DFT results

We ran PBEsol on CoGaGe (F-43m, No. 216) and found that its average volume per atom is 14.4 Å³ per atom.

When Al$_{5}$GaP$_{2}$As$_{4}$ (C2, No. 5) is calculated with HSE06, the average volume per atom is 17.5 Å³ per atom.

We ran PBEsol on Ta$_{4}$TiV$_{3}$Fe$_{4}$ (P2/m, No. 10) and found that its average volume per atom is 13.6 Å³ per atom.

We ran r2SCAN on Sc$_{6}$Au$_{5}$Ag (Cmmm, No. 65) and found that its average volume per atom is 19.5 Å³ per atom.

We ran CHGNet 0.3.0 (machine-learned potential) on Y$_{2}$NiZnO$_{6}$ (R-3, No. 148) and found that its average volume per atom is 11.1 Å³ per atom.

We ran r2SCAN on YbSb2O4Br (P4/mmm, #123) and found that its average volume per atom is 15.7 Å³ per atom.

When Sb$_{2}$As$_{2}$Te$_{3}$ (Pm, No. 6) is calculated with rev-vdW-DF2, the average volume per atom is 29.1 Å³ per atom.

When HgMoNiIr (I4/mmm) is calculated with LDA, the average volume per atom is 14.2 Å³ per atom.

We ran PBEsol on AgAuSnS$_{2}$Te (Cc, No. 9) and found that its average volume per atom is 25.8 Å³ per atom.

We ran PBEsol on Y2ZrIr3 (P63/mmc) and found that its average volume per atom is 18.9 Å³ per atom.

We ran MACE-MPA-0 (machine-learned potential) on ordered Y$_{2}$Si$_{0.5}$Ge$_{0.5}$S (I-4m2, No. 119) and found that its average volume per atom is 23.4 Å³ per atom.

When MgYPt$_{2}$ (Fm-3m, No. 225) is calculated with PBEsol, the average volume per atom is 18.3 Å³ per atom.

We ran PBEsol on La$_{2}$Mn$_{4}$RhB$_{4}$ (Fmmm, No. 69) and found that its average volume per atom is 12.9 Å³ per atom.

We ran PBEsol on Cd$_{3}$S$_{2}$Te (P6$_{3}$mc, No. 186) and found that its average volume per atom is 27.6 Å³ per atom.

When Mn$_{2}$Hf$_{2}$ZrS$_{8}$ (C2, No. 5) is calculated with GAM, the average volume per atom is 22.5 Å³ per atom.

When MnFe$_{4}$ (P-1, No. 2) is calculated with MEAM (force field), the average volume per atom is 11.8 Å³ per atom.